- barium hexathiohypodiphosphate (#14): DFT-r2SCAN energy of formation -1.4 eV/atom
- Si5O9Te (#4): DFT-r2SCAN energy of formation -2.7 eV/atom
- Zr9C3As4N3 (#160): DFT-r2SCAN energy of formation -1.2 eV/atom
- Cs2NaLi4SbTe2 (#129): HSE06+D3 energy of formation -1.1 eV/atom
- SrCu6HgIn6O14 (R-3): DFT-PBEsol energy of formation -1.2 eV/atom
- Nb2FeAl3 (#194): DFT-r2SCAN energy of formation -0.4 eV/atom
- Ni4Ga2Ge5 (#166): DFT-PBEsol energy of formation -0.3 eV/atom
- VO2(IO3) (#7): r2SCAN+D4 energy of formation -1.3 eV/atom